DFT results

diffusion of the pair of substitutional S and a vacancy on Ru sites along the coincidence interface of RuAl(110) with Ta-terminated WC-type TaN(0001), matched at 6:10 surface cells, rotated by 24.7°, TaN strained by 1.6% and -0.5% by r2SCAN (remark: this method missed its lab check; an idealized interface; the defect's lowest form includes an antisite, and might come apart) -> segregation energy relative to the same defect in bulk RuAl (negative = favourable) -0.82 eV
diffusion of the pair of substitutional Ni and a vacancy on Ru sites along the Σ3 (111)[1-10] symmetric tilt grain boundary in CsCl-type RuAl by PBEsol (remark: not checked against measurements) -> segregation energy relative to the same defect in bulk RuAl (negative = favourable) -0.92 eV